At the r²SCAN level, a Ga atom (bonded to 5 O; 3.94 Å from the defect) at an O vacancy holding two H (charge +2; as one H on metal and a hydroxyl; the missing O was bonded to 3 Ga; nearest metals Ga at 1.9 Å, Ga at 2.3 Å, Ga at 2.5 Å, Ga at 2.7 Å and Ga at 2.9 Å) in Ga₂O₃ in the amorphous phase (remark: not checked against measurements; a learned potential made the glass; without the cell's charged background, about 0.2 eV higher per unit of positive charge; with the core hole its sign may differ) shows an initial-state gallium 1s core-electron binding energy minus its mean value in the film without defects of -0.16 eV and a Ga 1s binding energy shift in the initial-state approximation, relative to the same atom without the defect of -0.29 eV.

At the r²SCAN level, a Ga atom (bonded to 4 O; 3.10 Å from the defect) at interstitial H (charge +1; as a hydroxyl; nearest metals Ga at 2.3 Å, Ga at 2.8 Å, Ga at 2.9 Å, Zn at 2.9 Å and Ga at 3.1 Å) in amorphous Ga-Zn oxide (Ga:Zn = 5:1) (remark: not checked against measurements; a learned potential made the glass; without the cell's charged background, about 0.2 eV higher per unit of positive charge; with the core hole its sign may differ) shows an initial-state gallium 1s core-electron binding energy minus its mean value in the film without defects of 0.28 eV and a Ga 1s binding energy shift in the initial-state approximation, relative to the same atom without the defect of 0.04 eV.

At the r²SCAN level, a Ga atom (bonded to 4 O; 3.66 Å from the defect) at interstitial H (charge -1; as a hydroxyl; nearest metals Zn at 2.4 Å, Ga at 2.4 Å, Zn at 2.4 Å, Zn at 2.6 Å and Ga at 3.2 Å) in amorphous Ga-Zn oxide (Ga:Zn = 1:1) (remark: not checked against measurements; a learned potential made the glass; metals trap two of the electrons; includes a lasting rearrangement of the glass; without the cell's charged background, about 0.2 eV higher per unit of positive charge; with the core hole its sign may differ) shows an initial-state gallium 1s core-electron binding energy minus its mean value in the film without defects of -0.24 eV and a Ga 1s binding energy shift in the initial-state approximation, relative to the same atom without the defect of -0.04 eV.

According to r²SCAN, a Ga atom (bonded to 4 O; 3.22 Å from the defect) at an O vacancy (charge 0; the missing O was bonded to 1 In and 2 Ga; nearest metals Ga at 1.5 Å, In at 1.8 Å, Ga at 2.3 Å, Ga at 3.2 Å and Ga at 3.4 Å) in In-Ga-O in the amorphous phase (In:Ga at. ratio 1:5) (remark: not checked against measurements; a learned potential made the glass; with the core hole its sign may differ) has an initial-state gallium 1s core-electron binding energy minus its mean value in the film without defects of 0.15 eV and a Ga 1s binding energy shift in the initial-state approximation, relative to the same atom without the defect of 0.01 eV.

According to r²SCAN, a Ga atom (bonded to 4 O; 2.67 Å from the defect) at interstitial H (charge -1; as a hydroxyl; nearest metals Zn at 2.6 Å, Zn at 2.7 Å, Ga at 2.7 Å, In at 2.8 Å and Ga at 2.9 Å) in amorphous In-Ga-Zn oxide (In:Ga:Zn = 1:3:2) (remark: not checked against measurements; a learned potential made the glass; metals trap two of the electrons, and in HSE06 such forms are almost never as stable as charge +1; without the cell's charged background, about 0.2 eV higher per unit of positive charge; with the core hole its sign may differ) has an initial-state gallium 1s core-electron binding energy minus its mean value in the film without defects of 0.24 eV and a Ga 1s binding energy shift in the initial-state approximation, relative to the same atom without the defect of 0.15 eV.

According to r²SCAN, a Ga atom (bonded to 5 O; 3.32 Å from the defect) at an O vacancy holding one H (charge +1; as H on metal; the missing O was bonded to 2 Ga and 2 Zn; nearest metals Ga at 2.2 Å, Zn at 2.4 Å, Ga at 2.4 Å, Zn at 2.6 Å and Ga at 3.5 Å) in amorphous Ga-Zn oxide (Ga:Zn = 2:1) (remark: not checked against measurements; a learned potential made the glass; without the cell's charged background, about 0.2 eV higher per unit of positive charge; with the core hole its sign may differ) has an initial-state gallium 1s core-electron binding energy minus its mean value in the film without defects of 0.10 eV and a Ga 1s binding energy shift in the initial-state approximation, relative to the same atom without the defect of 0.02 eV.

At the r²SCAN level, a Ga atom (bonded to 4 O; 3.31 Å from the defect) at interstitial H (charge -1; as H on metal; nearest metals Ga at 1.8 Å, In at 2.1 Å, In at 2.3 Å, In at 3.0 Å and Ga at 3.3 Å) in In-Ga-O in the amorphous phase (In:Ga at. ratio 1:1) (remark: not checked against measurements; a learned potential made the glass; usually not the lowest form at this charge; without the cell's charged background, about 0.2 eV higher per unit of positive charge; with the core hole its sign may differ) shows an initial-state gallium 1s core-electron binding energy minus its mean value in the film without defects of -0.11 eV and a Ga 1s binding energy shift in the initial-state approximation, relative to the same atom without the defect of -0.04 eV.

According to r²SCAN, a Ga atom (neighbours O at 1.83, 1.84, 1.89 and 1.90 Å; nearest metal Zn at 2.78 Å; 2.92 Å from the defect) at an O vacancy (charge +2; the missing O was bonded to 1 Ga and 2 Zn; nearest metals Zn at 1.8 Å, Zn at 1.8 Å, Ga at 2.9 Å, Zn at 3.1 Å and Zn at 3.5 Å) in Ga-Zn-O in the amorphous phase (Ga:Zn at. ratio 1:5) (remark: not checked against measurements; a learned potential made the glass; without the cell's charged background, about 0.2 eV higher per unit of positive charge; with the core hole its sign may differ) has an initial-state gallium 1s core-electron binding energy minus its mean value in the film without defects of 0.61 eV and a Ga 1s binding energy shift in the initial-state approximation, relative to the same atom without the defect of 0.60 eV.

According to r²SCAN, a Ga atom (with a share of the trapped electrons; neighbours O at 1.84 and 2.07 Å; nearest metal In at 2.75 Å; 0.8 Å from the defect) at an O vacancy with one H 2.7 Å away (charge -1; as H on metal; the missing O was bonded to 1 In and 2 Ga; the metals nearest to the vacant site are Ga at 0.8 Å, In at 2.3 Å, Ga at 2.8 Å, Ga at 3.2 Å and Ga at 3.5 Å) in In-Ga-O in the amorphous phase (In:Ga at. ratio 1:2) (remark: not checked against measurements; a learned potential made the glass; metals trap two of the electrons, and in HSE06 such forms are almost never as stable as charge +1; without the cell's charged background, about 0.2 eV higher per unit of positive charge; with the core hole its sign may differ) has an initial-state gallium 1s core-electron binding energy minus its mean value in the film without defects of 0.14 eV and a Ga 1s binding energy shift in the initial-state approximation, relative to the same atom without the defect of 0.11 eV.

According to r²SCAN, a Ga atom (bonded to 5 O; 3.53 Å from the defect) at an O vacancy holding one H (charge -1; as H on metal; the missing O was bonded to 3 Ga and 1 Zn; nearest metals Ga at 1.5 Å, Ga at 1.8 Å, Zn at 2.2 Å, Ga at 2.4 Å and Zn at 3.4 Å) in amorphous oxide with a metal composition of In:Ga:Zn = 1:4:1 (remark: not checked against measurements; a learned potential made the glass; it may ionize in a larger cell; metals trap two of the electrons, and in HSE06 such forms are almost never as stable as charge +1; without the cell's charged background, about 0.2 eV higher per unit of positive charge; with the core hole its sign may differ) has an initial-state gallium 1s core-electron binding energy minus its mean value in the film without defects of -0.07 eV and a Ga 1s binding energy shift in the initial-state approximation, relative to the same atom without the defect of -0.10 eV.

According to r²SCAN, a Ga atom (bonded to 5 O; 2.94 Å from the defect) at interstitial H (charge -1; as H on metal; nearest metals In at 1.9 Å, In at 2.2 Å, In at 2.7 Å, In at 2.8 Å and Ga at 2.9 Å) in amorphous oxide with a metal composition of In:Ga:Zn = 3:2:1 (remark: not checked against measurements; a learned potential made the glass; usually not the lowest form at this charge; without the cell's charged background, about 0.2 eV higher per unit of positive charge; with the core hole its sign may differ) has an initial-state gallium 1s core-electron binding energy minus its mean value in the film without defects of 0.09 eV and a Ga 1s binding energy shift in the initial-state approximation, relative to the same atom without the defect of 0.04 eV.

At the r²SCAN level, a Ga atom (bonded to 4 O; 3.43 Å from the defect) at interstitial H (charge -1; as H on metal; nearest metals Zn at 1.6 Å, Ga at 2.9 Å, Zn at 3.0 Å, Zn at 3.2 Å and Ga at 3.4 Å) in Ga-Zn-O in the amorphous phase (Ga:Zn at. ratio 1:2) (remark: not checked against measurements; a learned potential made the glass; usually not the lowest form at this charge; without the cell's charged background, about 0.2 eV higher per unit of positive charge; with the core hole its sign may differ) shows an initial-state gallium 1s core-electron binding energy minus its mean value in the film without defects of 0.23 eV and a Ga 1s binding energy shift in the initial-state approximation, relative to the same atom without the defect of 0.00 eV.